{"formula": "interstitial H in amorphous In-Ga-Zn oxide (In:Ga:Zn = 2:1:3)", "case": "162-atom sample no. 3", "xc": "HISS + transition-state theory with r2SCAN prefactors", "remark": "a learned potential made the glass; the activation energy is too high, to judge by measurements", "log10 of the defect's diffusivity in cm²/s (charge +1, at 100 °C)": -19.0, "log10 of the defect's diffusivity in cm²/s (charge +1, at 200 °C)": -15.2, "log10 of the defect's diffusivity in cm²/s (charge +1, at 300 °C)": -12.7, "log10 of the defect's diffusivity in cm²/s (charge +1, at 400 °C)": -10.9}
{"formula": "oxygen vacancy near the a-ZrO2/a-Al2O3 interface", "case": "distance to interface 1 = 0.1 Å, in a-Al2O3, nearest neighbors 2 × Al, 1 × Zr", "xc": "hybrid DFT (HSE06)", "remark": "one site in one model; the glass itself may hold the carrier; this method missed its lab check", "transition level above valence band of amorphous ZrO2 (0/-1) [eV]": 4.66, "transition level below conduction band of amorphous ZrO2 (0/-1) [eV]": 0.41, "transition level above valence band of amorphous Al2O3 (0/-1) [eV]": 4.70, "transition level below conduction band of amorphous Al2O3 (0/-1) [eV]": 0.74}
{"formula": "reaction SiH3CH3* → CH3* + SiH3* on Ru/Si-terminated CsCl-type RuSi(110) precovered with 8.2 CH3 per nm²", "case": "in-plane cell area 0.97 nm²", "xc": "r2SCAN+rVV10//rev-vdW-DF2", "remark": "the same calculation in rev-vdW-DF2 missed its lab check on clean surfaces' barriers; the surface itself rearranges; the layer rearranges into a higher form than its reference, and a lower one may exist; the saddle has no imaginary mode on a rigid slab; the saddle is mainly another motion than the bond's breaking", "activation barrier from the adsorbed reactant [eV]": 2.22, "reverse activation barrier from the separately adsorbed products [eV]": 1.10}
{"formula": "aqueous Ga-As scission with H3PO4 as the etching species (Ga(OH)2(H2O)-AsH2 cluster for GaAs)", "case": "6 additional explicit water molecules, 1 M etchant, pathway in which the metal first binds the incoming group", "xc": "r2SCAN-D4/SMD//B3LYP-D4", "remark": "this method missed its lab check; in ωB97M-V/SMD it lies below a neighboring minimum, so is no barrier from that side; the vibrations don't confirm a saddle; includes the metal's uptake of water; the metal may hold too few waters", "Gibbs energy of the third transition state relative to the separated reactants (Ga-As breaks, 25 °C) [kJ/mol]": -7.1}
{"formula": "a-GaZnO (Ga:Zn = 5:1)", "case": "O atom (neighbours Ga at 1.89 Å (which has 5 O), Ga at 2.00 Å (5 O), Zn at 2.06 Å (5 O), Ga at 2.07 Å (5 O); 3.49 Å from the defect) at interstitial H (charge -1; as H on metal; nearest metals Ga at 1.6 Å, Ga at 2.7 Å, Ga at 3.2 Å, Ga at 3.2 Å and Zn at 3.4 Å)", "xc": "LAK on r2SCAN geometries", "remark": "such values missed their lab check; a learned potential made the glass; usually not the lowest form at this charge; includes a lasting rearrangement of the glass", "quadrupole coupling C_Q of ¹⁷O [MHz]": 2.87, "field-gradient asymmetry η": 0.30}
{"formula": "Hf0.5Zr0.5O2:La (Pca2₁, 12.5% cation-site substitution, 3.12% of O sites vacant for charge balance)", "case": "in-plane lattice fixed to the polar phase's (111) plane at 0% biaxial strain, most stable orientation of this phase, one Hf14Zr14La4O62 special quasirandom structure", "xc": "HSE06 on r2SCAN+rVV10 geometries", "remark": "not checked against measurements", "energy relative to the polar Pca21 film [meV per formula unit]": 0.0}
{"formula": "antipolar orthorhombic Pbca ZrO2 with a lanthanum cation fraction of 12.5% and a compensating oxygen-vacancy concentration of 3.12% of O sites", "case": "in-plane lattice fixed to the polar phase's (001) plane at -2% biaxial strain, most stable orientation of this phase, one Zr28La4O62 special quasirandom structure", "xc": "DFT-PBEsol", "remark": "not checked against measurements", "energy relative to the monoclinic film [meV per formula unit]": -33.5}
{"formula": "the reaction Hf(cyclo[CCHCHCHCH])Cp(NH)Cl* → Hf(cyclo[CCHCHCHCH])(NH)Cl* + (Cp)* on Hf/N-terminated HfN(100)", "xc": "rev-vdW-DF2", "remark": "this method puts whole depositions too far uphill", "reaction energy (each species adsorbed separately) [eV]": -0.41}
{"formula": "wurtzite BeO", "case": "Pt dopant on a Be site (Pt_Be)", "xc": "DD-RSH-CAM", "distance from the Pt atom to its nearest neighbour, O (charge 0) [Å]": 2.03, "displacement of the Pt atom from the lattice site (charge 0) [Å]": 0.17, "distance from the Pt atom to its nearest neighbour, O (charge -1) [Å]": 2.07, "displacement of the Pt atom from the lattice site (charge -1) [Å]": 0.08, "distance from the Pt atom to its nearest neighbour, O (charge -2) [Å]": 1.98, "displacement of the Pt atom from the lattice site (charge -2) [Å]": 0.48}
{"formula": "fluorinated m-HfO2(-111) with 18.3 F/nm²", "case": "reaction Hf* + F* + Hacac(g) → Hf(acac)* + HF(g) at a top Hf atom (originally bonded to 6 F; already out on the surface, 6.3 Å from its lattice site), reconstructed surface, 1.31 nm² cell", "xc": "HSE06-D3(BJ)//r2SCAN+rVV10", "remark": "not checked against measurements; the surface has many rebuilt forms, and lower ones may exist; the surface is metastable, as it has a lower form", "reaction energy of the ligand's uptake [eV]": -1.07}
{"formula": "Cu", "sg": "Fm-3m", "case": "ordered alloy with Mn substituting for 1 of 16 Cu atoms, charge-neutral Cu15Mn supercell (Im-3m) under uniaxial tensile stress along [110]", "xc": "RPBE", "true tensile stress (at 10% tensile strain) [GPa]": 3.67}
{"formula": "a-GaZnO (Ga:Zn = 1:2)", "case": "Ga atom (bonded to 4 O; to 5 O without the defect; 3.43 Å from the defect) at an O vacancy holding one H (charge -1; as H on metal; the missing O was bonded to 1 Ga and 2 Zn; nearest metals Zn at 1.3 Å, Zn at 2.0 Å, Ga at 2.7 Å, Ga at 3.2 Å and Ga at 3.4 Å)", "xc": "LAK on r2SCAN geometries", "remark": "such values missed their lab check; a learned potential made the glass; metals trap two of the electrons, and in HSE06 such forms are almost never as stable as charge +1; the sign means little, as η is near 1", "quadrupole coupling C_Q of ⁷¹Ga [MHz]": 29.2}
{"formula": "bare NiSi(010), in the setting Pnma, whose b is the shortest axis", "case": "Ru atom (bonded to H and 6 C, and to 2 Si and Ni of the surface) of intact adsorbed Ru(EtCp)2, coverage 0.44 per nm²", "xc": "r2SCAN ΔSCF on r2SCAN+rVV10 geometries", "remark": "its lab check passed, but had no case like this; the thin slab distorts; the surface is metastable, as it has a lower form; partly dissociated, with a bond stretched by over 18%; its calibration, in a metal, may not carry over; less sure for a transition metal in a compound", "core-level Ru 3d5/2 binding energy (from the Fermi level, calibrated to one measured line) [eV]": 280.06}
{"formula": "hydrolytic cleavage of the zirconium–oxygen bond of the ZrO2 model compound Zr(OH)F2-OZr(OH)3 by H3O⁺ in aqueous acid", "case": "3 more waters included explicitly, 1 mol dm⁻³ etchant, proceeds by hydrolysis", "xc": "ωB97M-V/C-PCM//B3LYP-D4", "remark": "this method missed its lab check; the change with temperature is unreliable; the metal has fewer neighbors than in many solids, so may react far more easily than its film; the metal may hold too few waters; ωB97M-V's barriers on metals are below measured ones; forms with a further bridge, which can be much lower, were left out", "log10 of the Eyring rate per bond in s⁻¹ (80 °C, 1 mol/L of etchant)": 2.5, "log10 of the Eyring rate per bond in s⁻¹ (160 °C, 1 mol/L of etchant)": 4.3}
{"formula": "α-cristobalite SiO2(101) with a single-silanol density of 4.9 nm⁻²", "case": "band of the symmetric Si-C stretch of CH3 bonded to Si (mixed with the symmetric Si-O stretch of O bonded to two Si; motion of the slab's own bonds; one mode per cell) at the reacting site after the step O-H* + SiMe3(NC4H8) → O-SiMe2(NC4H8)* + CH4, in-plane cell area of 1.6 nm²", "xc": "DFT-PBEsol", "remark": "the product may have lower forms", "mean length of the stretching bonds [Å]": 1.857}
{"formula": "a-InZnO (In:Zn = 1:3)", "case": "O atom (bonded to 5 Zn; 2.97 Å from the defect) at an O vacancy (charge +2; the missing O was bonded to 1 In and 2 Zn; nearest metals Zn at 2.2 Å, In at 2.2 Å, Zn at 2.2 Å, Zn at 2.5 Å and Zn at 2.8 Å)", "xc": "DFT (r2SCAN)", "remark": "such values missed their lab check; a learned potential made the glass", "quadrupole coupling C_Q of ¹⁷O [MHz]": -1.82, "field-gradient asymmetry η": 0.26}
{"formula": "C-type Y2O3", "case": "N-Ca pair (N_O–Ca_Y), charge -1, spin 1/2, on the Y site with 6 O at a mean 2.28 Å, about C1 symmetry, nucleus: Y with 5 O at 2.25 to 2.37 Å and 1 N at 2.30 Å, 2.3 Å from the atom with the most spin", "xc": "r2SCAN on HSE06 geometries", "remark": "the isotropic part lacks core polarization", "isotropic ⁸⁹Y hyperfine coupling a [MHz]": 8.47, "axial ⁸⁹Y hyperfine coupling b (A∥ = a + 2b) [MHz]": -0.41}
{"formula": "bare Ge(111), with adatoms and rest atoms (2×2)", "case": "recoil ejection of Ge from the surface, outermost Ge atom (4 Ge–Ge bonds to the surface) given a recoil energy of 5.939 eV along the outward normal, 1.66 nm² cell, 0 K, single trajectory", "xc": "r2SCAN molecular dynamics", "rise of the Ge (at 14.58 fs) [Å]": 0.56, "rise of the Ge (at 27.55 fs) [Å]": 1.01, "rise of the Ge (at 46.01 fs) [Å]": 1.54, "rise of the Ge (at 69.19 fs) [Å]": 2.07, "rise of the Ge (at 93.47 fs) [Å]": 2.51, "rise of the Ge (at 128.84 fs) [Å]": 3.01}
{"formula": "ZrSiO4", "sg": "I41/amd", "case": "N on O's site next to Y on Zr's site, in its lowest form at each charge", "xc": "hybrid DFT (HSE06)", "remark": "the supercell may bias an open shell's anisotropy; not checked against measurements", "change in formation energy at a hydrostatic volume change of -1.5% (charge 0) [meV]": 233, "change in formation energy at a hydrostatic volume change of +1.5% (charge 0) [meV]": -229, "change in formation energy at -2% biaxial strain in the (001) plane (charge 0) [meV]": 424, "change in formation energy at +2% biaxial strain in the (001) plane (charge 0) [meV]": -368, "change in formation energy at -1% strain under uniaxial stress along [100] in the most favourable orientation (charge 0) [meV]": 62, "change in formation energy at +1% strain under uniaxial stress along [100] in the most favourable orientation (charge 0) [meV]": -129}
{"formula": "an extra O atom in amorphous Ru70Ta30", "case": "in one cell, at the most stable site, with nearby atoms Ta 2.02, Ta 2.07, Ta 2.09, Ru 2.27 Å away", "xc": "DFT (r2SCAN)", "remark": "a most stable site has a host atom moved to another place, and a lower one may have been missed; a learned potential made the glass", "vibrational frequency of O in the fixed host (lowest of three modes) [cm⁻¹]": 179, "vibrational frequency of O in the fixed host (middle of three modes) [cm⁻¹]": 474, "vibrational frequency of O in the fixed host (highest of three modes) [cm⁻¹]": 541}
{"formula": "MoP", "sg": "P-6m2", "case": "free-standing 0.65 nm thick (11-20) film, 4 atomic layers, with 5.6 F atoms/nm² adsorbed in an ordered layer on the top face, 300 K, current along [0001]", "xc": "PBEsol + non-self-consistent spin-orbit coupling on rescaled r2SCAN geometries", "remark": "not checked against measurements", "ballistic conductance per width (Fermi level shifted by -0.2 eV) [G₀/nm]": 7.40, "ballistic conductance per width (Fermi level shifted by -0.1 eV) [G₀/nm]": 7.88, "ballistic conductance per width (Fermi level shifted by +0.1 eV) [G₀/nm]": 4.05, "ballistic conductance per width (Fermi level shifted by +0.2 eV) [G₀/nm]": 4.88}
{"formula": "a-InZnO (In:Zn = 5:1)", "case": "O atom (bonded to 2 In and 2 Zn; 3.04 Å from the defect) at an O vacancy (charge +2; the missing O was bonded to 2 In and 1 Zn; nearest metals Zn at 2.1 Å, In at 2.5 Å, In at 2.5 Å, Zn at 2.6 Å and In at 3.4 Å)", "xc": "HSE06 on r2SCAN geometries", "remark": "such values missed their lab check; a learned potential made the glass", "quadrupole coupling C_Q of ¹⁷O [MHz]": -3.39}
{"formula": "a-HfO2 with an areal OH density of 6.7 nm⁻²", "case": "recoil ejection of OH from the surface, OH recoiling as a unit along the outward normal, bound to the surface by 2 O–Hf bonds, its O initially 1.41 Å below the uppermost atom, 1.19 nm² supercell at 0 K", "xc": "DFT (r2SCAN)", "remark": "a learned potential made the glass", "mean length of its O-Hf bonds to the surface (before the kick) [Å]": 2.17, "O-H bond length within the group (before the kick) [Å]": 0.96, "total Bader charge of the group (before the kick) [e]": -0.69, "Bader charge of the kicked O (before the kick) [e]": -1.33, "mean Bader charge of the Hf bonded to it (before the kick) [e]": 2.65}
{"formula": "Ti3SiC2", "sg": "P63/mmc", "case": "interstitial Rh", "xc": "optB86b-vdW on r2SCAN geometries", "remark": "not checked against measurements", "solution energy (against bulk Rh) [eV]": 0.29}
{"formula": "180° wall between polar domains on the (10-10) plane of wurtzite CuBr", "case": "zigzag-oriented inversion boundary, IDB* structure", "xc": "DFT (r2SCAN)", "remark": "not checked against measurements; the functionals may have ended in unlike forms of the wall", "wall energy [mJ/m²]": 2.2}
{"formula": "C adatom on the Ni-terminated (100) facet of δ-Ni2Si, with lattice parameters b < a < c and 13.4 Si atoms per nm² preadsorbed", "case": "in-plane cell area 1.05 nm²", "xc": "rev-vdW-DF2", "remark": "this method missed its lab check on clean surfaces", "formation energy (against CH4(g) and H2(g)) [eV]": 1.91, "change in adsorption energy from the clean surface (positive if weaker) [eV]": -0.57}
{"formula": "Ti3AlC(001)/a-HfO2/Ti3AlC(001) stack", "case": "Ti atom (bonded to 1 C at 2.15 Å, 2 O at 2.22 to 2.28 Å and 2 Al at 2.93 to 3.14 Å; bonded to the added O; in the electrode's outer plane) at interstitial O (1.2 Å outside the electrode's outer plane) in a stack", "xc": "DFT (r2SCAN)", "remark": "one small model of the interface; includes a wider rearrangement of the stack; the stack's own moments are left out", "Bader charge of Ti (ground state) [e]": 1.19}
{"formula": "isolated Re⁰–Os⁰ atom pair", "case": "most stable electronic state found, E = 0 for the dissociated atoms", "xc": "scalar-relativistic PBE0", "remark": "not checked against measurements; lacks spin-orbit coupling, which matters here", "interaction energy (1.8 Å apart) [eV]": -0.755, "interaction energy (2 Å apart) [eV]": -2.744}
{"formula": "AuAl2", "sg": "Fm-3m", "case": "CaF2-type, under pure shear stress on (001) along [110]", "xc": "DFT (r2SCAN)", "remark": "past the first instability in r2SCAN", "stiffness of the softest long-wavelength acoustic wave (at 14% shear strain) [GPa]": -1.3, "stiffness of the softest long-wavelength acoustic wave (at 22.8% shear strain) [GPa]": -18.8}
{"formula": "reaction Si2Cl6* → 2 SiCl3* on Si-terminated tetragonal MoSi2(112) precovered with 16.9 Si per nm²", "case": "in-plane cell area 1.24 nm²", "xc": "harmonic transition-state theory on optB88-vdW//rev-vdW-DF2", "remark": "the same calculation in rev-vdW-DF2 missed its lab check on clean surfaces' barriers; the surface itself rearranges; the layer rearranges into a lower form than its reference; the layer has a lower arrangement that the search missed; counts from the reactant's rearranged layer; a lower path, on which other bonds change too, may exist; DFT didn't follow the whole path; may be too fast, as any rise to the separated fragments isn't counted", "log10 of the forward rate constant in s⁻¹ (200 °C)": 4.9, "log10 of the forward rate constant in s⁻¹ (300 °C)": 6.3, "log10 of the forward rate constant in s⁻¹ (400 °C)": 7.3}
{"formula": "normal spinel MgAl2O4", "case": "W interstitial (W_i), optimal growth conditions for doping, W at 0 eV on a chemical-potential scale where the pure element is 0", "xc": "r2SCAN with HSE06 band edges", "remark": "a lower state may be missing; an unsure finite-size correction; not checked against measurements", "formation energy with Fermi level at valence band top (charge +4) [eV]": -5.65, "formation energy with Fermi level at valence band top (charge +3) [eV]": -2.98, "formation energy with Fermi level at valence band top (charge -4) [eV]": 41.52, "formation energy with Fermi level in mid gap [eV]": 7.79}
{"formula": "p(2×2) asymmetric-dimer phase of clean Si0.5Ge0.5(100)", "case": "Si atom (bonded to 3 C and Cl) of intact adsorbed SiMe3Cl, adsorbate coverage of 0.82 per nm²", "xc": "HSE06 ΔSCF on r2SCAN+rVV10 geometries", "remark": "not checked against measurements; one random arrangement of the alloy; at best metastable, as a reacted form is lower", "core-level Si 2p3/2 binding-energy shift (relative to Si bonded to 3 C and Cl in gaseous SiMe3Cl) [eV]": -0.14}